[r²SCAN with independent particles and HSE06's gap, at long wavelengths] ScSbTe3 (space group #160), gap: HSE06, wavelength: 589, thickness: 500: long-wave refractive index by independent particles = 4.24, long-wave birefringence by independent particles = 0.290